{"compound": "AgMo6", "space_group": "Fmmm, No. 69", "system": "(100) surface, slab thickness = 7.8 Å", "method": "HSE", "calculated band-gap energy [eV]": 0.00}
{"compound": "Y2CuGa", "space_group": "Fm-3m", "system": "(110) surface, 9.9 Å film", "method": "r²SCAN+SOC", "calculated band-gap energy [eV]": 0.00}
{"compound": "GaO7ScSi2", "space_group": "C2, No. 5", "method": "GGA-PBEsol", "calculated band-gap energy [eV]": 4.15}
{"compound": "Zr2PdAl3", "space_group": "P63/mmc", "system": "(10-10) surface, 9.2 Å film", "method": "HSEsol+SOC", "calculated band-gap energy [eV]": 0.00}
{"compound": "Al2MoRu3", "space_group": "Cmmm, No. 65", "method": "r²SCAN+rVV10", "calculated band-gap energy [eV]": 0.00}
{"compound": "ClHNiO", "space_group": "P63mc, No. 186", "method": "HSE", "calculated band-gap energy [eV]": 4.37}
{"compound": "NbO (niobium monoxide)", "space_group": "Pm-3m, No. 221", "system": "(110) surface, slab thickness = 3.9 Å", "method": "r²SCAN", "calculated band-gap energy [eV]": 0.00, "experiment": "bulk NbO (NaCl type, Pm-3m): band gap 0 eV (a metal, no gap)"}
{"compound": "CoPd", "space_group": "R-3m, No. 166", "system": "(0001) surface, slab thickness = 8.4 Å", "method": "HSE12s", "calculated band-gap energy [eV]": 0.00, "experiment": "bulk Pd0.5Co0.5 (alloy): band gap 0 eV (metallic, no gap)"}
{"compound": "YCuS2", "space_group": "P3m1", "method": "HSE", "calculated band-gap energy [eV]": 2.49}
{"compound": "Hf2NNiZn", "space_group": "P4/nmm, No. 129", "system": "(100) surface, slab thickness = 13.6 Å", "method": "HSE", "calculated band-gap energy [eV]": 0.00}
{"compound": "ordered Zr0.4Ti0.6N", "space_group": "Immm, No. 71", "method": "HISS", "calculated band-gap energy [eV]": 0.00}
{"compound": "Au3InSb2", "space_group": "I4/mmm, No. 139", "system": "(100) surface, slab thickness = 7.9 Å", "method": "N12-SX", "calculated band-gap energy [eV]": 0.00}
{"compound": "ordered ZnSe0.75Te0.25", "space_group": "I-42m, No. 121", "method": "DD-r²SCANH", "calculated band-gap energy [eV]": 2.54}
{"compound": "AuBaGeIn2", "space_group": "I4mm, No. 107", "system": "(100) surface, slab thickness = 9.3 Å", "method": "HSE", "calculated band-gap energy [eV]": 0.00}
{"compound": "FePtSb2Ti2", "space_group": "I-42d, No. 122", "method": "B1WC", "remark": "doubtful: the step to a band edge, which was taken from another method's bands, may not hold here", "calculated band-gap energy [eV]": 1.72}
{"compound": "Au2BaMgZn", "space_group": "I-4m2, No. 119", "system": "(100) surface, slab thickness = 6.5 Å", "method": "HISS", "calculated band-gap energy [eV]": 0.00}
{"compound": "LiLuTe2", "space_group": "P-3m1, No. 164", "system": "(11-20) surface, slab thickness = 6.3 Å", "method": "GGA-PBEsol", "calculated band-gap energy [eV]": 1.24}
{"compound": "NiCl2", "space_group": "P21/c", "method": "LDA", "calculated band-gap energy [eV]": 0.00, "experiment": "NiCl2 (phase not stated): band gap 4.7 eV (charge-transfer gap)"}
{"compound": "Ge2MoSi2W", "space_group": "Amm2, No. 38", "method": "HSE", "calculated band-gap energy [eV]": 0.00}
{"compound": "Mo3TaTi2", "system": "(110)-oriented film, approximately 9 Å thick, with Zr on the outermost Ti sites", "method": "GGA-PBEsol", "calculated band-gap energy [eV]": 0.00}
{"compound": "NbO4V", "space_group": "C2/m, No. 12", "method": "HSE", "calculated band-gap energy [eV]": 2.67}
{"compound": "PdCrO4", "space_group": "I41md", "system": "(110) surface, 4.5 Å film", "method": "MGGAC", "calculated band-gap energy [eV]": 1.09}
{"compound": "IN3Rb2", "space_group": "P4/mbm, No. 127", "system": "(100) surface, slab thickness = 12.4 Å", "method": "HSE", "calculated band-gap energy [eV]": 4.88}
{"compound": "N3ScY2", "space_group": "P-3m1, No. 164", "system": "(11-20) surface, slab thickness = 5.0 Å", "method": "HSE", "calculated band-gap energy [eV]": 0.76}